Co₈Ni₂₃Pd (No. 123) by DFT (r2SCAN) (remark: the magnetic order is undecided) -> net moment 1.03 μB/atom
double perovskite Ba₂CaTeO₆ by DFT (r2SCAN) -> shear modulus 72 GPa, Young's modulus 179 GPa
Ba₂Sr₅B₄S₁₃ (No. 15) by r2SCAN+rVV10 -> energy of formation -1.72 eV/atom
SrMo₂O₄(AsO₄)₂ (No. 14) by DFT (r2SCAN) -> energy of formation -1.98 eV/atom
HfZr₃BN₃(100) slab (No. 221) by PET-MAD, on structures that it relaxed and DFT didn't (remark: on the HfZrN2 side of (100), O next to Hf, H to Hf and N) -> barrier to splitting adsorbed H2O by a learned potential, which relaxed the structures 0.18 eV, transition-state energy for splitting H2O by a learned potential, which relaxed the structures -0.56 eV
PbZrO₄(112) slab (No. 88) by r2SCAN+rVV10 -> surface energy 1.30 J/m2
Zr4TaAl3 (I4/mcm), (301) surface by DFT (r2SCAN) -> surface energy 2.01 J/m2
GdScS₃ (No. 62) by DFT (r2SCAN) -> energy of formation -2.29 eV/atom